Simulation summary

Within BEEF-vdW, IrCo8(001) (I4/mmm, no. 139) (7.0 Å thin film) is found to have a work function of 4.9 eV.
Within PBEsol, Mg2Zn3S4Se(100) (I-4m2, no. 119) (7.8 Å thin film) is found to have an electron affinity of 3.6 eV.
Within HSE06, a (100) film of Ca2Ni2Ge (about 9 Å thick (on the ordered crystal's own axes), with Ba for the outermost Ca) is found to have a calculated band gap of 0.0 eV.
The neutral Ta vacancy (14-fold site) in Ta7Ir (Pm-3, no. 200) (periodic cell with 32 atoms) was studied in r2SCAN, where its density of states within about 0.4 eV of the Fermi level equals 0.818 states/eV per atom.
Within r²SCAN+rVV10, ZrTiSi (P4/nmm, no. 129) (remark: doubtful: it includes the strain energy of another functional's geometry) is found to have an energy of formation of -0.8 eV/atom.
V2Cr3 (I4/mmm, no. 139) was studied in r2SCAN, where its density of states within about 0.4 eV of the Fermi level equals 0.743 states/eV per atom.
CrFeCo2 (I-4m2, no. 119) was studied in PBEsol (remark: doubtful), where its volume equals 10 Å³/atom.
Ba2IrPdIn4 (Amm2, no. 38) was studied in PBEsol (remark: without LO-TO splitting), where its top optical phonon equals 150 cm-1.
Within HSE06, As on the Al site in 2H-cuprous aluminate (P63/mmc, no. 194) (sublattice concentration 1/8) is found to have a lattice constant a of 2.911 Å, a lattice constant c of 11.32 Å, a mean distance from the doped site to its 6 nearest neighbours of 2.075 Å and a change in volume per atom of 4.238 %.
P on the Se site (5-fold site) in CaY2Se4 (P2/m, no. 10) (sublattice concentration 1/16) was studied in r2SCAN, where its substitution energy equals 2.8 eV.
RbCoBiCl6(11-20) (P312, no. 149) (10.0 Å thin film) was studied in HISS, where its net moment equals 0.3 μB/atom.
The (110) surface of Zr2AuZn (P4/mmm) (6.6 Å film) was studied in HSE06, where its calculated band gap equals 0.0 eV.